{"compound": "CrFeTiV", "space_group": "P4mm", "method": "r2SCAN meta-GGA", "average QTAIM atomic volume of Ti [Å^3]": 10.5, "average QTAIM atomic volume of V [Å^3]": 11.3, "average QTAIM atomic volume of Cr [Å^3]": 15.2, "average QTAIM atomic volume of Fe [Å^3]": 16.1}
{"compound": "Ca4AgAu5", "space_group": "P4/mmm", "method": "r2SCAN meta-GGA", "average QTAIM atomic volume of Ca [Å^3]": 13.5, "average QTAIM atomic volume of Ag [Å^3]": 17.9, "average QTAIM atomic volume of Au [Å^3]": 30.1}
{"compound": "LiN₂V", "space_group": "Pna2₁", "method": "r2SCAN meta-GGA", "average QTAIM atomic volume of Li [Å^3]": 3.2, "average QTAIM atomic volume of V [Å^3]": 7.9, "average QTAIM atomic volume of N [Å^3]": 16.8}
{"compound": "AgCu₂Pd₅", "space_group": "I4/mmm", "method": "r2SCAN meta-GGA", "average QTAIM atomic volume of Pd [Å^3]": 15.5, "average QTAIM atomic volume of Cu [Å^3]": 11.4, "average QTAIM atomic volume of Ag [Å^3]": 14.8}
{"compound": "Bi₂GaKRb₂", "space_group": "Ibam", "method": "r²SCAN+rVV10", "average QTAIM atomic volume of Rb [Å^3]": 35.0, "average QTAIM atomic volume of K [Å^3]": 24.9, "average QTAIM atomic volume of Ga [Å^3]": 22.4, "average QTAIM atomic volume of Bi [Å^3]": 62.1}
{"compound": "BaCuSn2", "space_group": "Cmcm", "method": "r2SCAN meta-GGA", "average QTAIM atomic volume of Ba [Å^3]": 27.7, "average QTAIM atomic volume of Cu [Å^3]": 18.8, "average QTAIM atomic volume of Sn [Å^3]": 31.6}
{"compound": "CdGaIO₆", "space_group": "P3̄1c", "method": "r2SCAN meta-GGA", "average QTAIM atomic volume of Cd [Å^3]": 14.5, "average QTAIM atomic volume of Ga [Å^3]": 7.0, "average QTAIM atomic volume of I [Å^3]": 8.4, "average QTAIM atomic volume of O [Å^3]": 13.2}
{"compound": "Ge₂PdRuSr", "space_group": "I4̄m2", "method": "r2SCAN meta-GGA", "average QTAIM atomic volume of Sr [Å^3]": 18.1, "average QTAIM atomic volume of Ru [Å^3]": 20.1, "average QTAIM atomic volume of Pd [Å^3]": 19.6, "average QTAIM atomic volume of Ge [Å^3]": 19.6}